DFT results

OH-terminated anatase TiO2(001) (4.7 terminal OH nm⁻²), C atom (in C12H21O2Ti; bonded to 3 H and C; one of 5 alike) of the adsorbed product of the step O-H* + Ti(C5Me5)(OMe)3 → O-Ti(C5Me5)(OMe)2* + MeOH, coverage 0.78 per nm² by PBEsol ΔSCF on r2SCAN+rVV10 geometries (remark: not checked against measurements; the real surface's full reconstruction is left out; the product may have lower forms) -> core-level C 1s binding-energy shift (relative to C bonded to 3 H and C in gaseous Ti(C5Me5)(OMe)3) 0.14 eV